{"formula": "AuK₂Br₃Cl", "sg": "No. 38", "xc": "MACE-MPA-0 (machine-learned potential)", "speed of sound (shear waves, polycrystal) [km s⁻¹]": 1.200, "elastic Debye temperature θD [K]": 121.4}